Calculations on CuIr3Ni2 (space group P3m1) with PET-OMat-S (machine-learned potential) (remark: without LO-TO splitting) yield a highest Γ-point phonon frequency of 264 cm⁻¹.